DFT results

* OH-terminated amorphous HfO2 (6.7 OH nm⁻²), reaction O-H* + Hf(MeCp)2Me(OMe) → O-Hf(MeCp)2Me* + MeOH (Hf(MeCp)2Me(OMe) = methoxo(methyl)bis(methylcyclopentadienyl)hafnium) at a full inhibitor layer of trimethoxy(propyl)silane (bound by Si(nPr)(OMe)3 + H* → SiC5H13O2* + CH4O; 2.5 per nm²), less one molecule per cell,, supercell area 1.19 nm², p_gas = 10 Pa: transition-state theory on rev-vdW-DF2//r2SCAN+rVV10 (remark: not checked against measurements; from a constrained structure, not a true saddle; one patch of a glass that a learned potential made; the products lie above the transition state; the separated products may be too high; with estimated vibrations) log10 of the site-normalized net reaction rate in s⁻¹ at 150 °C, with competing channels neglected -14.6, log10 of the site-normalized net reaction rate in s⁻¹ at 250 °C, with competing channels neglected -12.6, log10 of the site-normalized net reaction rate in s⁻¹ at 350 °C, with competing channels neglected -11.2
* gaseous SiCl2Br, name: bromodichlorosilyl radical: binary-encounter-Bethe (BEB) theory on Hartree-Fock orbitals with an ωB97M-V threshold (remark: not checked against measurements) electron-impact total ionization cross section (TICS) at 10 eV 0.132 Å², electron-impact total ionization cross section (TICS) at 12 eV 0.375 Å², electron-impact total ionization cross section (TICS) at 15 eV 1.75 Å², electron-impact total ionization cross section (TICS) at 20 eV 4.96 Å², electron-impact total ionization cross section (TICS) at 30 eV 9.08 Å², electron-impact total ionization cross section (TICS) at 50 eV 12.2 Å²
* reaction MoH2(EtCp)2* → MoH(EtCp)2* + H* on Mo(110): optB88-vdW//rev-vdW-DF2 (remark: this method puts whole depositions too far uphill) ΔE_rxn (species adsorbed separately) -0.23 eV
* gaseous SnMe3(NC4H8), name: trimethyl(pyrrolidino)tin: ωB97M-V//ωB97X-D3(BJ) N 2p contribution to the orbital from which the electron is removed in vertical ionisation 71 %, H 1s contribution to the orbital from which the electron is removed in vertical ionisation 15 %, C 2p contribution to the orbital from which the electron is removed in vertical ionisation 9 %, root-mean-square radius of the orbital emptied on vertical ionisation 1.6 Å
* W in Im-3m, #229, under [210] uniaxial tensile stress: r2SCAN meta-GGA interatomic distance for the most elongated W–W neighbor pair under 0% tensile strain 3.167 Å, interatomic distance for the most elongated W–W neighbor pair under 1% tensile strain 3.190 Å, interatomic distance for the most elongated W–W neighbor pair under 2.5% tensile strain 3.223 Å, interatomic distance for the most elongated W–W neighbor pair under 5% tensile strain 3.283 Å, interatomic distance for the most elongated W–W neighbor pair under 7.5% tensile strain 3.348 Å, interatomic distance for the most elongated W–W neighbor pair under 10% tensile strain 3.415 Å
* N segregated to the Ir(111)/Ru(0001) coherent interface, solute coverage 1 atom per 0.77 nm², 1:1 coincidence cell, 0° rotation, Ru strained 0.5% and 0.5%: r2SCAN meta-GGA (remark: this method missed its lab check; an idealized interface, with no sites tried inside the Ru; the conductor would break within itself first) Rice-Wang change in work of separation per solute atom, solute on the Ru fracture surface (negative if embrittling) -3.36 eV, W_sep(segregated) − W_sep(clean), solute on the Ru free surface -0.70 J/m2
* alpha-Al2O3, hydrogen in an interstitial position neighboring a fluorine dopant on an oxygen site, charge 0, C1 symmetry, local vibrational mode: the 3rd highest of 3: RPBE at r2SCAN's lattice harmonic vibrational frequency (80-site supercell, single k-point) 1014 1/cm
* AlRh in Pm-3m, #221, rhodium self-interstitial: LAK + defect scattering theory (remark: not checked against measurements; a host atom left its site as it relaxed) dρ_0/dc (c → 0) 49.7 μΩ cm per at.%